* aqueous etch step in which water breaks the Ge-O bond of Ge(OH)3-OSiH3 (cluster model for SiGe oxide), model with 2 extra explicit waters, reacting associatively in pure water: PBE0-D3(BJ)/SMD//B3LYP-D4 (remark: this method missed its lab check) Gibbs free energy of activation ΔG‡ at 25 °C for the greatest climb from the reactants or any previously reached minimum 57.1 kJ mol⁻¹, log₁₀(k_TST/s⁻¹) per bond (pure H₂O, 25 °C) 2.8
* aqueous H2O2 oxidation of Si–H in Si(SiH3)(OH)2-H with HF present, a cluster model of Si, microsolvated by 3 additional waters, 1 M etchant with its components preassociated, oxidation via a stepwise route: PBE0-D3(BJ)/SMD//B3LYP-D4 (remark: this method missed its lab check) Gibbs free energy of activation ΔG‡ at 25 °C for the greatest climb from the reactants or any previously reached minimum 88.1 kJ mol⁻¹, log10 of the per-bond transition state theory rate in s⁻¹ at 25 °C with 1 M preformed etchant complex -2.6
* Ti-O bond breaking by HCl(aq) in TiO2 modeled as a Ti(OH)F2-OTi(OH)3 cluster, 3 additional explicit water molecules, 1 M preassociated etchant, incoming ligand binds to the metal first: LC-ωPBE-D3(BJ)/SMD//B3LYP-D4 (remark: this method missed its lab check; the vibrations don't confirm a saddle; the metal has fewer neighbors than in many solids, so may react far more easily than its film; the metal may hold too few waters; ωB97M-V's barriers on metals are below measured ones; forms with a further bridge, which can be much lower, were left out) Gibbs free energy barrier at 25 °C (largest rise from the reactants or any preceding minimum, including off-path minima) 45.1 kJ mol⁻¹, log10 of the per-bond transition state theory rate in s⁻¹ at 25 °C with 1 M preformed etchant complex 4.9
* the aqueous oxidation of the Si-H bond of SiH(OH)2-H by H2O2, 3 further explicit waters, etchant at 1 mol/L, an alternative to the lowest path found, multistep oxidation: ωB97M-V/C-PCM//B3LYP-D4 (remark: this method missed its lab check; probably too high, as this functional overestimates saddles with a long O-O bond) Gibbs free energy of activation ΔG‡ at 25 °C for the greatest climb from the reactants or any previously reached minimum 126.8 kJ mol⁻¹
* aqueous wet-etch step in which two HF together break the Zr-O bond of the ZrO2 model Zr(OH)3-OZr(OH)3, with 3 extra explicit solvent waters and 1 molar etchant (already assembled), an alternative to the lowest-lying pathway found, new ligand first attaches to the metal center: PBE0-D3(BJ)/SMD//B3LYP-D4 (remark: this method missed its lab check; the metal has fewer neighbors than in many solids, so may react far more easily than its film; the metal may hold too few waters; ωB97M-V's barriers on metals are below measured ones; forms with a further bridge, which can be much lower, were left out) Gibbs free energy of activation ΔG‡ at 25 °C for the greatest climb from the reactants or any previously reached minimum 48.1 kJ mol⁻¹
* aqueous-phase Si–Cl bond breaking induced by the HF2⁻ ion in Si(SiH3)3–Cl (model cluster for halogen-etched silicon), no extra explicit H2O, [etchant] = 1 M, associative mechanism: LC-ωPBE-D3(BJ)/SMD//B3LYP-D4 (remark: this method missed its lab check; rough, as its top isn't a saddle; with so few waters the barrier may be far off) Gibbs free energy of activation ΔG‡ at 25 °C for the greatest climb from the reactants or any previously reached minimum 30.6 kJ mol⁻¹, log10 of the per-bond transition state theory rate in s⁻¹ at 25 °C in 1 M etchant 7.4
* aqueous-phase reaction of HF plus H3O⁺ with the zirconium silicate model cluster Zr(OSiH3)2(OH)–OSiH3 that breaks the Zr–O bond, 3 further explicit waters, etchant at 1 mol/L, its parts already together, a second alternative to the lowest path found, a path on which the metal first binds the new group: ωB97M-V/C-PCM//B3LYP-D4 (remark: this method missed its lab check; the vibrations don't confirm a saddle; the metal has fewer neighbors than in many solids, so may react far more easily than its film; the metal may hold too few waters; ωB97M-V's barriers on metals are below measured ones; forms with a further bridge, which can be much lower, were left out) Gibbs free energy of activation ΔG‡ at 25 °C for the greatest climb from the reactants or any previously reached minimum 56.9 kJ mol⁻¹
* aqueous cleavage of the Si-O bond of SiF-O at a corner of the prism Si6O9, on the edge between its two triangles, whose other corners bear H (a cluster model of SiO2) by F⁻, with 3 extra explicit water molecules and 1 M etchant, via an associative route other than the lowest route identified: ωB97M-V/C-PCM//B3LYP-D4 (remark: this method missed its lab check) Gibbs free energy of activation ΔG‡ at 25 °C for the greatest climb from the reactants or any previously reached minimum 59.2 kJ mol⁻¹